Simulation summary

Task: estimate the DD-RSH-CAM result for Gd on As's site in alpha-As2Te3 [C2/m] (on the 4i site with 3 Te neighbours at a mean 2.67 Å) (remark: a lower state may be missing; this method missed its lab check).
Answer: only thermodynamically stable charge state 0.00 e

Task: estimate the DD-RSH-CAM result for a substitutional Gd impurity at the Al site (Gd(Al)) in tetragonal ordered In₀.₅Al₀.₅P [P-4m2, no. 115].
Answer: only thermodynamically stable charge state 0.00 e

Q: What does r2SCAN with HSE06 band edges give for a substitutional Er impurity at the Ga site (Er(Ga)) in cubic ordered Ga₀.₂₅Al₀.₇₅P [P-43m, no. 215] (an ordered alloy)?
A: The only thermodynamically stable charge state is 0.00 e.

Task: estimate the hybrid DFT (HSE06) result for Te on Se's site in GeAsSe [Pnna] (remark: a further charge may be stable).
Answer: only thermodynamically stable charge state 0.00 e

Q: What does hybrid DFT (HSE06) give for a substitutional Cd impurity at the Zn site (Cd(Zn)) in ZnSe?
A: The only thermodynamically stable charge state is 0.00 e.

Q: What does DD-RSH-CAM give for Bi on As's site in Ga7AlAs8 [F-43m] (an ordered alloy, on the 16e site with 4 Ga neighbours at a mean 2.46 Å)?
A: The only thermodynamically stable charge state is 0.00 e.

Task: estimate the r2SCAN with HSE06 band edges result for P on As's site in Al8SbAs7 [F-43m] (an ordered alloy, on the 24g site with 4 Al neighbours at a mean 2.47 Å).
Answer: only thermodynamically stable charge state 0.00 e

Task: estimate the r2SCAN with HSE06 band edges result for a substitutional Ca impurity at the Zn site (Ca(Zn)) in cubic ordered Mg₀.₂₅Zn₀.₇₅Se [P-43m, no. 215] (an ordered alloy).
Answer: only thermodynamically stable charge state 0.00 e

Task: estimate the hybrid DFT (HSE06) result for a substitutional Cd impurity at the Pb site (Cd(Pb)) in galena (PbS) (remark: this method missed its lab check).
Answer: only thermodynamically stable charge state 0.00 e

Q: What does r2SCAN+rVV10 with HSE06 band edges give for a substitutional S impurity at the Se site (S(Se)) in rhombohedral Bi₂Se₃ (on the 3a site with 6 Bi neighbours at a mean 3.07 Å) (remark: this method missed its lab check)?
A: The only thermodynamically stable charge state is 0.00 e.

Q: What does r2SCAN+rVV10 with HSE06 band edges give for O on Se's site in MgZnSe2 [P-4m2] (an ordered alloy)?
A: The only thermodynamically stable charge state is 0.00 e.

Q: What does DD-RSH-CAM give for a substitutional Er impurity at the Y site (Er(Y)) in YAG (Y₃Al₅O₁₂) (remark: a further charge may be stable)?
A: The only thermodynamically stable charge state is 0.00 e.

Task: estimate the DD-RSH-CAM result for Pd in an interstitial position (Pdᵢ) in cubic BAs [F-43m, no. 216] (remark: a lower state may be missing; a further charge may be stable; this method missed its lab check).
Answer: only thermodynamically stable charge state 0.00 e

Q: What does DD-RSH-CAM give for a substitutional O impurity at the Te site (O(Te)) in rhombohedral Bi₃SbTe₆ [R-3m, no. 166] (an ordered alloy, on the 6c site with 3 Bi neighbours at a mean 3.07 Å) (remark: a lower state may be missing; this method missed its lab check)?
A: The only thermodynamically stable charge state is 0.00 e.

Q: What does r2SCAN+rVV10 with HSE06 band edges give for a substitutional B impurity at the Al site (B(Al)) in tetragonal ordered AlSb₀.₅As₀.₅ [P-4m2, no. 115] (an ordered alloy)?
A: The only thermodynamically stable charge state is 0.00 e.

Task: estimate the r2SCAN+rVV10 with HSE06 band edges result for In on Sb's site in BiSbTe3 [P2/m] (an ordered alloy) (remark: a further charge may be stable; this method missed its lab check).
Answer: only thermodynamically stable charge state 0.00 e

Task: estimate the hybrid DFT (HSE06) result for Ga on In's site in InAl3P4 [P-43m] (an ordered alloy).
Answer: only thermodynamically stable charge state 0.00 e

Task: estimate the r2SCAN+rVV10 with HSE06 band edges result for Na in an interstitial position (Naᵢ) in cubic ordered Mg₀.₇₅Cd₀.₂₅Te [P-43m, no. 215] (an ordered alloy) (remark: the carriers may be the host's own; a lower state may be missing; a further charge may be stable).
Answer: only thermodynamically stable charge state 1 e

Task: estimate the DD-RSH-CAM result for a substitutional Ba impurity at the Ge site (Ba(Ge)) in triclinic ordered GeSe₀.₇₅S₀.₂₅ [P-1, no. 2] (an ordered alloy, on the 2i site with 1 S + 2 Se neighbours at a mean 2.53 Å).
Answer: only thermodynamically stable charge state 0.00 e